Simulation summary

isolated neutral I–Cs atom pair, lowest electronic state found, spin-unrestricted / scalar-relativistic ωB97M-V (remark: unlike r2SCAN's) / number of unpaired electrons (nα − nβ) at r = 0.6 Å: 4 / number of unpaired electrons (nα − nβ) at r = 1.6 Å: 0.00
graphite (C) [P63/mmc] / optB88-vdW / percentage deviation of the relaxed volume from the rev-vdW-DF2 result: 0.6 %